Crystal	Symmetry	System	Functional	Remark	Result
freestanding (111)-oriented cubic fluorite CeO2 (Fm-3m) film 5 cation layers thick	-	each surface carrying 3 added NH3 per 51 Å²	r2SCAN+rVV10	not checked against measurements	diagonal component of the surface stress tensor along the 7.67 Å cell edge (tension positive) 2.92 N/m; surface stress perpendicular to the 7.67 Å cell edge (tensile positive) 3.03 N/m; magnitude of the surface stress fxy (x along the 7.67 Å cell edge) 0.03 N/m
alpha-quartz SiO2	No. 154	Ga_Si-Al_Si associate, charge -1, spin 1/2, about C1 symmetry, nucleus: Al with 4 O at 1.70 to 1.82 Å, part of the defect, 1.82 Å from the atom with the most spin	r2SCAN on HSE06 geometries	-	²⁷Al nuclear quadrupole coupling constant (NQCC) 11.0 MHz; N↑ − N↓ in the atom's Voronoi cell -0.009 electrons
a-Ga2O3	-	Ga atom (bonded to 3 O; to 4 O without the defect; 2.30 Å from the defect) at an O vacancy holding two H (charge +2; as one H on metal and a hydroxyl; the missing O was bonded to 3 Ga; nearest metals Ga at 1.8 Å, Ga at 1.8 Å, Ga at 2.3 Å, Ga at 2.9 Å and Ga at 3.3 Å)	r²SCAN	such values missed their lab check; a learned potential made the glass	⁷¹Ga quadrupole coupling constant (C_Q) 58.0 MHz; electric-field-gradient (EFG) asymmetry η 0.47
O2 adsorbed on Ru(0001) precovered with 5.9 Cl per nm²	-	1.02 nm² cell	optB88-vdW//rev-vdW-DF2	the same calculation in rev-vdW-DF2 missed its lab check on clean surfaces	adsorption energy, with more negative values meaning stronger binding -1.88 eV
a free-standing (211) film of 5 cation layers cut from antipolar orthorhombic (Pbca) Hf0.5Zr0.5O2	-	indexed on a 10.0 × 5.2 × 5.1 Å cell, Hf and Zr in alternate planes, with 4 H2O taken up on each face per 90 Å² cell	PBEsol on r2SCAN+rVV10 geometries	not checked against measurements; sensitive to the arrangement of H	abs. face-to-face vacuum-level offset 0.40 eV
Au at the Σ13 (320)[001] STGB in fcc Cu	-	1 solute atom per 0.69 nm²	PBEsol	only its sign in r2SCAN was checked against measurements	Rice-Wang ΔW_sep per solute, most favorable free-surface site on either side of the fracture (< 0 embrittling) 0.05 eV
w-AlN	-	Pd_Al defect, charge +2, spin 1/2, about Cs symmetry, nucleus: Al with 4 N at 1.87 to 1.96 Å, 3.21 Å from the atom with the most spin, mean of 2 alike	r2SCAN on HSE06 geometries	-	²⁷Al nuclear quadrupole coupling constant (NQCC) 5.91 MHz; N↑ − N↓ in the atom's Voronoi cell 0.003 electrons
amorphous multicomponent oxide with In, Ga and Zn cations in a mole ratio of 3:2:1	-	In atom (bonded to 6 O; 3.98 Å from the defect) at an O vacancy holding one H (charge +1; as H on metal; the missing O was bonded to 1 In, 1 Ga and 2 Zn; nearest metals Ga at 1.9 Å, Zn at 2.3 Å, In at 2.5 Å, Zn at 2.6 Å and Ga at 3.2 Å)	r²SCAN	not checked against measurements; a learned potential made the glass; includes a lasting rearrangement of the glass; without the cell's charged background, about 0.2 eV higher per unit of positive charge; with the core hole its sign may differ	In 1s binding energy shift in the initial-state approximation, relative to the In mean in the pristine film -0.03 eV; initial-state In 1s core-level binding energy shift relative to the same atom in the defect-free structure -0.36 eV
hexagonal La2O3	No. 164	Si_La-F_O associate, charge 0, at a 4-fold site of O, C1 but nearly Cs symmetry, atom: the defect's F, with 3 La and 2 O as neighbours	r²SCAN	-	largest eigenvalue of the on-site force-constant matrix (all other atoms held fixed) 6.32 eV/Å²; on-site force constant along the intermediate principal axis (all other atoms fixed) 4.63 eV/Å²; on-site force constant along the softest direction (all other atoms fixed) 3.23 eV/Å²
hydroxylated monoclinic HfO2(001) surface (7.6 bridging OH/nm²)	-	C atom (bonded to H, 2 C and Hf, and to Hf of the surface) of intact adsorbed HfCp(NMe2)3, adsorbate coverage of 0.95 per nm²	HSE06 ΔSCF on r2SCAN+rVV10 geometries	not checked against measurements; partly dissociated, with a bond stretched by over 18%; at best metastable, as a reacted form is lower	C 1s core-level shift (CLS) referenced to the C atom with H, 2 C and Hf neighbors in an isolated HfCp(NMe2)3 molecule -1.26 eV
amorphous multicomponent oxide with In, Ga and Zn cations in a mole ratio of 1:3:6	-	Zn atom (bonded to 4 O; 2.71 Å from the defect) at an O vacancy holding one H (charge +1; as H on metal; the missing O was bonded to 1 Ga and 3 Zn; nearest metals Zn at 1.7 Å, Zn at 2.1 Å, Ga at 2.7 Å, Zn at 2.7 Å and Ga at 3.5 Å)	r²SCAN	such values missed their lab check; a learned potential made the glass; the sign means little, as η is near 1	⁶⁷Zn quadrupolar coupling constant C_Q -30.4 MHz; electric-field-gradient (EFG) asymmetry η 0.97
RuSi	No. 221	Cr_Si defect, chemical potentials bounded by the elemental phases or spontaneous vacancy formation, competing compounds not considered	r²SCAN	not checked against measurements	Cr impurity formation energy in the Ru-rich limit, referenced to bulk Cr 0.30 eV; Cr impurity formation energy in the Si-rich limit, referenced to bulk Cr 0.56 eV
amorphous multicomponent oxide with In, Ga and Zn cations in a mole ratio of 5:1:6	-	O atom (neighbours Zn at 1.93 Å (which has 4 O), Zn at 1.94 Å (4 O), Ga at 2.02 Å (5 O), In at 2.25 Å (6 O)), defect-free, melt-quenched sample 6	HSE06 ΔSCF on r2SCAN geometries	not checked against measurements; a learned potential made the glass	O 1s chemical shift in binding energy, referenced to the average of all O sites in the defect-free film -0.17 eV
P63mc GaN containing 2.7×10²¹ cm⁻³ of Sn_N substitutional defects (6.25% of N sites)	-	neutral dopants arranged periodically, fixed undoped r2SCAN cell, without spin-orbit interaction	HSE06 on r2SCAN geometries	not checked against measurements	relative valence-band velocity after folding correction, at a hole filling of one per dopant 0.94; percentage of spectral weight left in the unfolded valence band at the level reached if each dopant contributed one hole 53 %; fraction of valence-band states on Sn at the Fermi energy set by one hole per dopant 0.2 %; undoped-host share of the valence band on the replaced atom at the Fermi level for one hole per dopant 4.8 %
ZrSiO4	No. 141	P_Si-N_O associate, charge -1, spin 1/2, about C1 symmetry, nucleus: Zr with 8 O at 2.20 to 2.32 Å, with the most spin	DD-PBE0 on HSE06 geometries	not checked against measurements; this charge is never the stable one	CQ(⁹¹Zr) -55.9 MHz
gaseous Co(CO)(NO)(PH3)	-	name: carbonyl(nitrosyl)(phosphine)cobalt	G0W0@ωB97X-D3(BJ)//ωB97X-D3(BJ)	not checked against measurements; spin-contaminated	negative of the energy of occupied level 25 relative to vacuum, counted from the highest, degenerate levels grouped 22.0 eV; negative of the energy of occupied level 26 relative to vacuum, counted from the highest, degenerate levels grouped 22.0 eV; negative of the energy of occupied level 27 relative to vacuum, counted from the highest, degenerate levels grouped 33.9 eV; negative of the energy of occupied level 28 relative to vacuum, counted from the highest, degenerate levels grouped 34.8 eV
gaseous S(NEt2)2	-	name: bis(diethylamido)sulfur	G0W0@ωB97X-D3(BJ)//ωB97X-D3(BJ)	not checked against measurements	negative of the energy of occupied level 24 relative to vacuum, counted from the highest, degenerate levels grouped 27.7 eV; negative of the energy of occupied level 25 relative to vacuum, counted from the highest, degenerate levels grouped 28.8 eV
amorphous Ga-Zn oxide (Ga:Zn = 1:5)	-	Zn atom (bonded to 4 O; 2.77 Å from the defect) at an O vacancy (charge 0; the missing O was bonded to 1 Ga and 2 Zn; nearest metals Zn at 1.6 Å, Zn at 1.6 Å, Ga at 2.4 Å, Zn at 2.7 Å and Zn at 2.8 Å)	r²SCAN	such values missed their lab check; a learned potential made the glass	⁶⁷Zn quadrupolar coupling constant C_Q 19.4 MHz; electric-field-gradient (EFG) asymmetry η 0.42
reaction IrCp(CO)* → Ir(CO)* + (Cp)* on Ir(211)	-	-	harmonic transition-state theory on optB88-vdW//rev-vdW-DF2	the same calculation in rev-vdW-DF2 missed its lab check on barriers; an adsorbate's ring lies on the surface, and has nearly left its metal; the barrier may be far too high, as the top wasn't joined to the reactant; no saddle, as the path falls straight to the products	base-10 logarithm of the forward reaction rate constant in s⁻¹ at 200 °C 9.5; base-10 logarithm of the forward reaction rate constant in s⁻¹ at 300 °C 10.1; base-10 logarithm of the forward reaction rate constant in s⁻¹ at 400 °C 10.6
reduction half-reaction of [Cu(H2O2)(O2)(H2O)4]⁺ in aqueous solution, [Cu(H2O2)(O2)(H2O)4]⁺ + e⁻ → [Cu(HO2)2(H2O)3] + H2O	-	ligand, in any protonation state: peroxide	ωB97M-V/C-PCM//B3LYP-D4 with no outer waters and a literature proton hydration energy	the same calculation in ωB97M-V/SMD missed its lab check; a ligand is largely a radical, so the oxidation state is only formal	standard reduction potential E° versus the standard hydrogen electrode 0.68 V
BN	F-43m	Hf on B's site next to a vacancy of B, in the lowest form on its migration path	PBEsol	not checked against measurements	relaxation volume at charge -2, Fermi level at the top of the valence band 15.8 Å³; defect relaxation volume in charge state -2 at EF = E_CBM 14.9 Å³
amorphous In-Ga-O with In:Ga = 2:1	-	O atom (bonded to 1 In and 3 Ga; 3.63 Å from the defect) at interstitial H (charge +1; as a hydroxyl; nearest metals In at 2.3 Å, In at 2.6 Å, In at 2.7 Å, In at 2.7 Å and Ga at 3.0 Å)	r²SCAN	not checked against measurements; a learned potential made the glass; without the cell's charged background, about 0.2 eV higher per unit of positive charge; with the core hole its sign may differ	O 1s binding energy shift in the initial-state approximation, relative to the O mean in the pristine film 0.74 eV; initial-state O 1s core-level binding energy shift relative to the same atom in the defect-free structure 0.01 eV
Al7GaN8	No. 8	Sc_Al defect, ordered alloy, Wyckoff position 2a, coordinated by 4 N at an average distance of 1.90 Å	DD-RSH-CAM	less sure for a partly filled d or f shell	(0/+) CTL above the VBM 0.23 eV; (0/+) CTL below the CBM 5.76 eV
one additional Cl atom incorporated in an amorphous Ru72B28 matrix	-	one simulation cell, preferred (lowest-energy) site, with Ru at 2.24, 2.27, 2.30, 2.39, 2.68 Å	r²SCAN	a most stable site has a host atom moved to another place, and a lower one may have been missed; a learned potential made the glass	lowest of the three local vibrational mode (LVM) frequencies of Cl in the frozen host 263 cm^-1; partial-Hessian vibrational frequency (only the Cl atom displaced, middle of three modes) 323 cm^-1; highest of the three Cl vibrational frequencies with host atoms fixed 358 cm^-1